Q: What does PBEsol ΔSCF on r²SCAN+rVV10 geometries give for a C atom (bonded to 3 H and C; C-C 1.57 Å) of intact adsorbed ZnEt2 on AlN(0001), with three F for every four top Al atoms (coverage 1.00 per nm²) (remark: its lab check passed, but had no case like this; the slab has an unscreened polarization field; the slab's own field lowers the top's lines by roughly 0.55 eV against the substrate's; at best metastable, as a reacted form is lower; a bond of the surface opens)?
A: The core-level C 1s binding energy (from the vacuum level of the adsorbate-free surface, calibrated to one measured line) is 291.11 eV.

Q: What does r²SCAN ΔSCF on r²SCAN+rVV10 geometries give for a C atom (bonded to H and 2 C; one of 4 alike) of intact adsorbed benzotriazole on hydroxylated monoclinic ZrO2(-111), with 4.5 bridging OH per nm² (coverage 0.75 per nm²) (remark: its lab check passed, but had no case like this; at best metastable, as a reacted form is lower; a bond of the surface opens)?
A: The core-level C 1s binding energy (from the vacuum level of the adsorbate-free surface, calibrated to one measured line) is 290.01 eV.